A Zn atom (neighbours O at 1.85, 1.86 and 2.00 Å; nearest metal Ga at 3.13 Å; 4.3 Å from the defect) at interstitial H (charge 0; as H on metal; nearest metals In at 1.8 Å, Ga at 3.0 Å, Ga at 3.6 Å, Zn at 3.6 Å and Zn at 4.3 Å) in a-InGaZnO4 (low density, 4.75 g/cc) was studied in DFT (r2SCAN) (remark: a learned potential made the glass; the structure isn't a minimum in HSE06; the isotropic part lacks core polarization; this form is never the stable one in HSE06), where its isotropic ⁶⁷Zn hyperfine coupling equals -15.1 MHz, its principal ⁶⁷Zn hyperfine value (smallest in size) equals -11.4 MHz, its principal ⁶⁷Zn hyperfine value (middle in size) equals -14.0 MHz and its principal ⁶⁷Zn hyperfine value (largest in size) equals -19.8 MHz.